{"compound": "monoclinic Hf2N2O", "space_group": "C2/m", "system": "-1% (001) biaxial strain", "method": "r2SCAN meta-GGA", "volume per atom [Å³ per atom]": 11.6}
{"compound": "monoclinic Ta5Ru", "space_group": "C2/m", "system": "-0.5% (001) biaxial strain", "method": "DFT (PBEsol)", "volume per atom [Å³ per atom]": 16.7}
{"compound": "tetragonal SrPdZnAsSb", "space_group": "P4/nmm", "method": "r2SCAN meta-GGA", "volume per atom [Å³ per atom]": 22.3}
{"compound": "gamma′-tetracobalt nitride", "system": "+2% uniaxial deformation along [001]", "method": "SCAN", "volume per atom [Å³ per atom]": 10.3}